Calculated properties

With transition-state theory on optB88-vdW//r²SCAN+rVV10 (no better than guessing on published processes), we obtain for the initial uptake of HfCl4 after the inhibitor (dimethylamino)trimethylsilane (100 Pa; a full layer wherever it stays) on Ru(0001), with a full layer of H in fcc hollows versus amorphous SiO2 with 4.1 OH per nm² (precursor partial pressure 10 Pa) (remark: r2SCAN+rVV10 missed its lab check on sticking probabilities; first steps on ideal surfaces, not a film's selectivity; one patch of a glass that a learned potential made; the limits are for a further step that takes 1 s or no time; the slab has a lower form; this approach missed its lab check on selectivity; uptake on SiO2 may be too high) a lower limit of log10 of the uptake rate on H-covered Ru over that on SiO2 (150 °C) of -5.2, a lower limit of log10 of the uptake rate on H-covered Ru over that on SiO2 (250 °C) of -6.5, a upper limit of log10 of the uptake rate on H-covered Ru over that on SiO2 (150 °C) of -0.1 and a upper limit of log10 of the uptake rate on H-covered Ru over that on SiO2 (250 °C) of 0.1. With ωB97M-V//ωB97X-D3(BJ), we obtain for the gas-phase electron-impact dissociative ionization e + SbHBr<sub>2</sub> → SbBr<sub>2</sub>⁺ + H + 2e (remark: not checked against measurements) a thermochemical threshold energy at 0 K of 10.69 eV.